Crystal; Space group; Case; Method; Remark; Surface formation energy [J/m2]
rhombohedral MgHg2ZnTe4; R3m; (11-20) slab, film thickness 9.0 Å; r²SCAN+D4; doubtful: it includes the strain energy of another functional's geometry; 0.29